* γ-Si3N4 [Fd-3m]: PBE+D3(BJ) (remark: doubtful: it includes the strain energy of another functional's geometry) energy relative to the P31c structure 23.56 meV/atom